Computed values

the gas-phase reaction TaCl5 → TaCl4 + Cl by a collision-limit estimate on ωB97M(2)//PBE0-D3(BJ) (remark: not checked against measurements) => upper-limit estimate of log10(k∞ / s⁻¹) at T = 200 °C -21.2, upper-limit estimate of log10(k∞ / s⁻¹) at T = 300 °C -14.5, upper-limit estimate of log10(k∞ / s⁻¹) at T = 400 °C -9.8
gas-phase reaction ZrCl3(OMe) → ZrCl2(OMe) + Cl by a collision-limit estimate on ωB97M(2)//PBE0-D3(BJ) (remark: not checked against measurements) => upper-limit estimate of log10(k∞ / s⁻¹) at T = 200 °C -35.4, upper-limit estimate of log10(k∞ / s⁻¹) at T = 300 °C -26.1, upper-limit estimate of log10(k∞ / s⁻¹) at T = 400 °C -19.6
gas-phase reaction BiCl2(OSiMe3) → BiCl2 + OSiMe3 by a collision-limit estimate on ωB97M(2)//PBE0-D3(BJ) (remark: not checked against measurements) => upper-limit estimate of log10(k∞ / s⁻¹) at T = 200 °C -17.2, upper-limit estimate of log10(k∞ / s⁻¹) at T = 300 °C -10.8, upper-limit estimate of log10(k∞ / s⁻¹) at T = 400 °C -6.3
gas-phase reaction PMe2(nPr) → PMe2 + nPr by a collision-limit estimate on ωB97M-V//PBE0-D3(BJ) (remark: not checked against measurements) => upper-limit estimate of log10(k∞ / s⁻¹) at T = 200 °C -13.5, upper-limit estimate of log10(k∞ / s⁻¹) at T = 300 °C -7.7, upper-limit estimate of log10(k∞ / s⁻¹) at T = 400 °C -3.6
gas-phase reaction BMe2(OH) → BMe2 + OH by a collision-limit estimate on CCSD(T)//PBE0-D3(BJ) (remark: not checked against measurements) => upper-limit estimate of log10(k∞ / s⁻¹) at T = 200 °C -50.0, upper-limit estimate of log10(k∞ / s⁻¹) at T = 300 °C -38.0, upper-limit estimate of log10(k∞ / s⁻¹) at T = 400 °C -29.6
the gas-phase reaction LaCp3(AsH3) → LaCp3 + AsH3 by a collision-limit estimate on ωB97M-V//PBE0-D3(BJ) (remark: not checked against measurements) => upper-limit estimate of log10(k∞ / s⁻¹) at T = 200 °C 12.6
gas-phase reaction InBr3(thf) → InBr3 + THF, thf: tetrahydrofuran by a collision-limit estimate on ωB97M(2)//PBE0-D3(BJ) (remark: not checked against measurements) => upper-limit estimate of log10(k∞ / s⁻¹) at T = 200 °C 6.3, upper-limit estimate of log10(k∞ / s⁻¹) at T = 300 °C 8.4, upper-limit estimate of log10(k∞ / s⁻¹) at T = 400 °C 9.8
the gas-phase reaction NbO(OEt)3 → NbO(OEt)2 + OEt by a collision-limit estimate on ωB97M-V//PBE0-D3(BJ) (remark: not checked against measurements) => upper-limit estimate of log10(k∞ / s⁻¹) at T = 200 °C -28.7, upper-limit estimate of log10(k∞ / s⁻¹) at T = 300 °C -20.2, upper-limit estimate of log10(k∞ / s⁻¹) at T = 400 °C -14.3
gas-phase reaction TaF4(OtBu) → TaF3(OtBu) + F by a collision-limit estimate on PBE0-D3(BJ) (remark: not checked against measurements) => upper-limit estimate of log10(k∞ / s⁻¹) at T = 200 °C -45.0, upper-limit estimate of log10(k∞ / s⁻¹) at T = 300 °C -34.0, upper-limit estimate of log10(k∞ / s⁻¹) at T = 400 °C -26.3
gas-phase reaction PMe2(SH) → PMe2 + SH by a collision-limit estimate on ωB97M(2)//PBE0-D3(BJ) (remark: not checked against measurements) => upper-limit estimate of log10(k∞ / s⁻¹) at T = 200 °C -14.8, upper-limit estimate of log10(k∞ / s⁻¹) at T = 300 °C -9.1, upper-limit estimate of log10(k∞ / s⁻¹) at T = 400 °C -5.2
the gas-phase reaction Te(SiH3)Cl → TeCl + SiH3 by a collision-limit estimate on ωB97M-V//PBE0-D3(BJ) (remark: not checked against measurements; spin-orbit coupling is treated only roughly) => upper-limit estimate of log10(k∞ / s⁻¹) at T = 200 °C -9.9, upper-limit estimate of log10(k∞ / s⁻¹) at T = 300 °C -5.2, upper-limit estimate of log10(k∞ / s⁻¹) at T = 400 °C -1.9
gas-phase reaction Mo(PhEt)(CO)3 → Mo(PhEt)(CO)2 + CO, PhEt: ethylbenzene by a collision-limit estimate on ωB97M(2)//PBE0-D3(BJ) (remark: not checked against measurements) => upper-limit estimate of log10(k∞ / s⁻¹) at T = 200 °C -5.8, upper-limit estimate of log10(k∞ / s⁻¹) at T = 300 °C -1.6, upper-limit estimate of log10(k∞ / s⁻¹) at T = 400 °C 1.3